First-principles data

When a surface Hf atom (bonded to 6 O, and to Cl of the adsorbate; 4.0 Å below the adsorbate-free surface's top heavy atom) beside intact adsorbed Cl2 on amorphous HfO₂ bearing 6.7 fluorine atoms per square nanometer (adsorbed at a surface density of 0.84 × 10¹⁴ per cm²) is calculated with PBEsol ΔSCF on r2SCAN+rVV10 geometries (remark: its lab check passed, but had no case like this; one small patch, and a learned potential made the glass; the surface is metastable, as it has a lower form; its calibration, in a metal, may not carry over; less sure for a transition metal in a compound), the Hf 4f7/2 core ionization energy (relative to the vacuum level of the surface with no adsorbate, calibrated using one experimental peak) is 21.55 eV.